Calculated properties

elemental silicon, substitutional Br atom, defects of charge +1 at 1 × 10²⁰ cm⁻³, no scattering by free electrons or holes / HSE06 (partly with r²SCAN force constants) + T-matrix and Boltzmann transport (remark: the same calculation in r2SCAN missed its lab check on dopants that give free carriers; rough, as its electronic state depends on the k-points) / mean phonon-defect scattering rate from the mass change alone (1 THz) 0.097 ns⁻¹ / mean phonon-defect scattering rate from the mass change alone (1.5 THz) 0.60 ns⁻¹ / mean phonon-defect scattering rate from the mass change alone (2 THz) 2.6 ns⁻¹ / mean phonon-defect scattering rate from the mass change alone (3 THz) 61 ns⁻¹ / mean phonon-defect scattering rate from the mass change alone (4 THz) 88 ns⁻¹ / mean phonon-defect scattering rate from the mass change alone (6 THz) 43 ns⁻¹
the aqueous cleavage of the Ge-H bond of GeH(GeH3)2-H (a cluster model of germanium) by F⁻, no further explicit waters, etchant at 1 mol/L, direct path with no adduct / DLPNO-CCSD(T)/CBS//B3LYP-D4 plus ωB97M-V/SMD solvation (remark: this method missed its lab check; rough, as its top isn't a saddle; with so few waters the separated reactants lie too high, so the etchant seems too reactive; ωB97M-V's barriers for Ge and SiGe are far above those from measured etch rates) / Gibbs energy barrier at 25 °C (largest rise from the reactants or any minimum reached first) 122.2 kJ/mol / log10 of the Eyring rate per bond in s⁻¹ (25 °C, 1 mol/L of etchant) -8.6
an adlayer of EtCp on Si-terminated NiSi2(111), 1.15 nm² cell / rev-vdW-DF2 / work function (3.5 per nm²) 3.98 eV / mean Bader charge per adsorbate (3.5 per nm²) -0.84 e / work function (4.3 per nm²) 3.99 eV / mean Bader charge per adsorbate (4.3 per nm²) -0.77 e / work function (5.2 per nm²) 3.75 eV / mean Bader charge per adsorbate (5.2 per nm²) -0.85 e
rs-Al0.75Sc0.25N with 4.17 cation% Lu, fully relaxed, single Al34Sc12Lu2N48 SQS / r²SCAN+rVV10 / volume per cation site 18.61 Å³
gas-phase reaction Si(CH3)3(N(CH3)2) + cyclo[OSiH2OSiH2OSiH2OSiH2] → Si(CH3)3(OSiH2OSiH2OSiH2OSiH2N(CH3)2), second reactant: a molecular model of a siloxane ring of four Si; surface modeled: silica / PBE0-D3(BJ)//ωB97X-D3(BJ) (remark: not checked against measurements) / activation enthalpy at 298 K (from separated reactants, singlet path) 91.7 kJ/mol
a-In-Ga-O (cation ratio In:Ga = 1:1), O atom (bonded to 1 In and 2 Ga; 3.58 Å from the defect) at interstitial H (charge +1; as a hydroxyl; nearest metals In at 2.6 Å, In at 2.7 Å, Ga at 2.8 Å, In at 2.8 Å and Ga at 2.9 Å) / HSE06 on r²SCAN geometries (remark: such values missed their lab check; a learned potential made the glass) / quadrupole coupling C_Q of ¹⁷O 5.83 MHz
Ga2O3 with an amorphous structure, Ga atom (neighbours O at 1.84, 1.86, 1.89 and 1.90 Å; nearest metal Ga at 3.18 Å), melt-quench model no. 3, without defects / r²SCAN ΔSCF (remark: not checked against measurements; a learned potential made the glass) / core-level Ga 2p binding-energy shift (relative to its element's mean in the defect-free film) 0.03 eV
In-Ga-Zn oxide (amorphous, 2:2:1 metal atomic ratio), O atom (bonded to 2 In and 1 Ga at 1.79 to 2.21 Å), melt-quench model no. 5, without defects / LAK on r²SCAN geometries (remark: such values missed their lab check; a learned potential made the glass) / quadrupole coupling C_Q of ¹⁷O 3.81 MHz
amorphous SiO2 with 4.1 OH/nm², reaction O-H* + Ru(EtCp)2 → O-Ru(EtCp)* + EtCpH (Ru(EtCp)2 = bis(ethylcyclopentadienyl)ruthenium) at a full inhibitor layer of butanoic acid (bound by nPrCOOH + OH* → C4H7O2* + H2O; 3.4 per nm²), less one molecule per cell,, at a gas pressure of 10 Pa, in a 1.45 nm² simulation cell / transition-state theory on ωB97M-V//r²SCAN+rVV10 (remark: not checked against measurements; an unconfirmed saddle; one patch of a glass that a learned potential made; the slab has a lower form; with estimated vibrations) / Arrhenius activation energy of the reaction from the adsorbed state (250 °C) 2.24 eV / log10 of the rate constant of the reaction from the adsorbed state in s⁻¹ (250 °C) -10.6 / log10 of the reverse rate constant in s⁻¹ (250 °C) 5.2 / log10 of the reaction probability per collision (250 °C) -21.1
surface step AlH3* + NiCl2* → AlH3Cl* + NiCl* on the Al/Ni-terminated (110) face of NiAl / harmonic transition-state theory on r²SCAN+rVV10//rev-vdW-DF2 (remark: the same calculation in rev-vdW-DF2 missed its lab check on barriers; the saddle has no imaginary mode on a rigid slab; close to its periodic image, so may depend on the cell's size; the saddle is only one stage's, and another may be higher; DFT didn't follow the whole path) / log10 of the forward rate constant in s⁻¹ (200 °C, per site at unit coverages) 12.2 / log10 of the forward rate constant in s⁻¹ (300 °C, per site at unit coverages) 12.4 / log10 of the forward rate constant in s⁻¹ (400 °C, per site at unit coverages) 12.6 / log10 of the backward rate constant in s⁻¹ (300 °C, per site at unit coverages) 7.9
In-Ga-Zn oxide (amorphous, 3:1:2 metal atomic ratio), Ga atom (bonded to 4 O; to 5 O without the defect; 3.35 Å from the defect) at interstitial H (charge -1; as H on metal; nearest metals Zn at 1.7 Å, Zn at 1.7 Å, In at 3.0 Å, In at 3.2 Å and Ga at 3.3 Å) / r2SCAN (remark: such values missed their lab check; a learned potential made the glass; the structure isn't a minimum in HSE06; usually not the lowest form at this charge; includes a lasting rearrangement of the glass) / quadrupole coupling C_Q of ⁷¹Ga -13.2 MHz / field-gradient asymmetry η 0.18
the reaction Al(N(CH3)2)2(CH3)* → Al(N(CH3)2)2* + CH3* on Al-terminated Al3Ti(110) / RPBE//rev-vdW-DF2 / activation barrier from the adsorbed reactant 0.68 eV / energy of the transition state relative to the gas-phase reactant -0.42 eV
180° (10-10) domain wall in wurtzite GaN containing a V_Ga–O_N defect complex, zigzag polarity-inversion boundary IDB*, defect charge -2, crystal coordinates (0.333, 0.667, 0) and (-0.333, 0.333, 0) on the nonpolar parent's axes, one defect per 99 Å² of interface / LDA on r²SCAN+rVV10 geometries (remark: not checked against measurements; uncorrected for its images' field, which can attract the wall) / binding energy to the wall (positive if they attract) 0.688 eV / size of its energy difference between the two domains 0.000 eV
an interstitial H2 molecule in amorphous In-Ga-Zn oxide (In:Ga:Zn = 5:1:3) / r2SCAN (remark: a learned potential made the glass; not checked against measurements) / standard deviation over sites beside voids of the lowest single-hop barrier (charge 0, from H2 to one H on metal and a hydroxyl) 0.16 eV / standard deviation over sites beside voids of the lowest single-hop barrier (charge 0, H2 moves to another place) 0.68 eV
gaseous AsO2⁻, singlet, anion of: arsenic dioxide / ωB97X-D3(BJ) / Hirshfeld charge on the As atom 0.10 e / Hirshfeld charge on each O atom -0.55 e
amorphous solid Ni2Al3, amorphized by a melt-quench cycle / PBEsol (remark: a learned potential made the glass) / typical distance from Ni to the nearest Ni 2.53 Å / typical distance from Ni to the nearest Al 2.37 Å / typical distance from Al to the nearest Al 2.65 Å